DFT results

compound & symmetry & system & method & remark & minimum In-P bond length in the P core [Å] & d$_{max}$(In–P) at the P core [Å] \\
\hline
InP & F-43m & 30° Shockley partial, Burgers vector 1/6⟨112⟩, line along ⟨110⟩, glide plane (111), core structure: glide set, unreconstructed, dipole array with cores 20 Å apart & DFT (r2SCAN) & not checked against measurements; the cell has little or no gap, so it may not be converged & 2.49 & 2.84 \\